{"formula": "sinoite (Si2N2O)", "case": "complex of an interstitial hydrogen atom and a phosphorus-for-silicon substitution (H_{i}–P_{Si}), charge +1, spin 1/2, about C1 symmetry, nucleus: N with 3 Si at 1.71 to 1.74 Å, 2.54 Å from the atom with the most spin", "xc": "HSE", "remark": "this charge is never the stable one", "a_iso(¹⁴N) [MHz]": 6.26, "b(¹⁴N) in A∥ = a + 2b [MHz]": 1.97, "¹⁴N nuclear quadrupole coupling constant [MHz]": -2.27, "asymmetry of the EFG tensor": 0.12, "atomic spin population (Voronoi partitioning) [electrons]": 0.031, "s contribution to the site's PAW-sphere spin magnetisation [electrons]": 0.002}
{"formula": "gas-phase reaction GaH2Me → GaHMe + H", "xc": "a collision-limit estimate on ωB97M-V//PBE0-D3(BJ)", "remark": "not checked against measurements", "upper bound on log10(k∞/s⁻¹) at 200 °C": -19.9, "upper bound on log10(k∞/s⁻¹) at 300 °C": -13.4, "upper bound on log10(k∞/s⁻¹) at 400 °C": -8.8}